Calculated properties

the aqueous cleavage of the Si-O bond of Si(OH)-O at a corner of the cage Si4O6, whose other corners bear H (a cluster model of SiO2) by water, 3 further explicit waters, in pure water, associative path by PBE0-D3(BJ)/SMD//B3LYP-D4 (remark: this method missed its lab check) => effective activation Gibbs energy at 25 °C (maximum rise above the lowest preceding minimum, reactants included) 58.3 kJ/mol, log10 of the Eyring rate constant per bond (s⁻¹) in pure water at 25 °C 2.6
polar orthorhombic (Pca21) ZrO2 with Ta on 12.5% of the cation sites and compensating vacancies on 3.12% of the cation sites, stress-free, one quasi-random Zr27Ta4O64 cell by r2SCAN+rVV10 (remark: not checked against measurements) => BH 196 GPa, GH 102 GPa
the aqueous equilibrium [WO(C2O4)(OH)2(H2O)] + C2H2O4 ⇌ [WO2(C2HO4)(C2H2O4)(OH)(H2O)], ligand, in any protonation state: oxalate by r2SCAN-D4/SMD//B3LYP-D4 with 12 explicit outer waters (remark: not checked against measurements, and ωB97M-V/SMD's mean absolute error on binding constants is 1.8 log units; a species often fell apart among outer waters; a species may have a lower form) => log K value for the reaction at 25 °C -11.3
monoclinic zirconia (space group No. 14), chlorine–hydrogen complex (Cl_O–H_i), charge 0, on the O site with 3 Zr at 2.05 to 2.16 Å, atom: O with 4 Zr at 2.05 to 2.29 Å, 4.2 Å from the defect by DFT (r2SCAN) => ground-state q_Bader(O) -1.34 e, change in O Bader charge relative to the perfect crystal 0.02 e
a-HfO2 with an OH site density of 6.7 sites/nm², reaction O-H* + Hf(MeCp)2Me(OMe) → O-Hf(MeCp)2Me* + MeOH (Hf(MeCp)2Me(OMe) = methoxo(methyl)bis(methylcyclopentadienyl)hafnium) at a full inhibitor layer of acetic acid (bound by AcOH + OH* → C2H3O2* + H2O; 6.7 per nm²), less one molecule per cell,, 1.19 nm² cell by r2SCAN+rVV10 (remark: not checked against measurements; a surface atom is drawn up, over an unknown barrier; an unconfirmed saddle; one patch of a glass that a learned potential made) => ΔE‡ relative to the separated reactants 0.63 eV, reaction barrier from the adsorbed state 1.37 eV, inhibitor-induced shift in transition-state energy (inhibited minus uninhibited surface, each at its best site) 1.34 eV
IGZO (space group No. 10), silicon–vacancy complex (Si_Ga–Va_Ga), Ga and Zn ordered in rows, charge -1, spin 1/2, about C1 symmetry, nucleus: O with 3 In at 2.09 to 2.11 Å, 3.17 Å from the atom with the most spin by r2SCAN on HSE06 geometries (remark: this charge is never the stable one; in a test radical the isotropic part was over 25% off the all-electron value) => ¹⁷O isotropic hyperfine coupling constant -8.54 MHz, anisotropic part b of the ¹⁷O hyperfine interaction (A∥ = a_iso + 2b) -7.63 MHz
wurtzite AlN co-doped with Mg (16.7% of cation sites) and Ta (8.33% of cation sites), stress-free, one quasi-random Al36Mg8Ta4N48 cell, single domain by DFT (LDA) (remark: the same calculation in r2SCAN+rVV10 missed its lab check) => piezoelectric strain coefficient d33 11.0 pm/V, piezoelectric strain coefficient d31 -4.1 pm/V, piezoelectric strain coefficient d15 -3.2 pm/V, clamped-film piezoelectric coefficient d33,f along c 7.41 pm/V
polar Pca2₁ phase of ZrO2 with 6.25 cat.% In and compensating vacancies on 1.56% of O sites, (111) film at 0% biaxial strain, one quasi-random Zr30In2O63 cell, single domain, axis 1 the long one and 3 along the polarization as counted from fluorite by r2SCAN+rVV10 (remark: not checked against measurements) => d33,f (clamped film, out-of-plane) -2.00 pm/V
aqueous oxidation of the Si-Si bond of Si(OH)3-SiH2BH3⁻ (a cluster model of boron-doped silicon) by H2O2, 3 further explicit waters, etchant at 1 mol/L, multistep oxidation by r2SCAN-D4/SMD//B3LYP-D4 (remark: this method missed its lab check; the change with temperature is unreliable; a lower path may exist) => log10(k_Eyring/s⁻¹) per bond at 80 °C with 1 mol/L etchant -0.2
a-Si3N4 slab terminated by NH2 (4.3 nm⁻²) and NH (4.3 nm⁻²), reaction C6H5S* + H* → PhSH at a full inhibitor layer of benzenethiol (bound by PhSH + NH2* → C6H5S* + NH3; 3.4 per nm²), 1.16 nm² cell by transition-state theory on ωB97M-V//r2SCAN+rVV10 (remark: r2SCAN+rVV10 missed its lab check on layers' densities and losses; its edge-sharing tetrahedra may be unusually reactive; one patch of a glass that a learned potential made; the slab has a lower form; with estimated vibrations) => Arrhenius activation energy for product desorption into the gas phase at 250 °C 0.83 eV, log10 k_des (k_des in s⁻¹) for the gaseous product at 250 °C 8.9
molybdenum (space group No. 229), free-standing (100) nanofilm (thickness 0.63 nm), 4 atomic layers, with 10.1 Cl atoms/nm² adsorbed in an ordered layer on the top face, 300 K, current along [011] by PBEsol on rescaled r2SCAN geometries (remark: not checked against measurements; the adsorbed atoms are so close that they probably repel and overlap) => width-normalized ballistic conductance at ΔEF = -0.2 eV 7.87 G₀/nm, width-normalized ballistic conductance at ΔEF = -0.1 eV 6.50 G₀/nm, width-normalized ballistic conductance at ΔEF = +0.1 eV 7.05 G₀/nm, width-normalized ballistic conductance at ΔEF = +0.2 eV 7.71 G₀/nm
gaseous Rh(C2H4)2⁻, singlet, anion of: bis(ethylene)rhodium by ωB97X-D3(BJ) => zero point energy (ZPE) 2.837 eV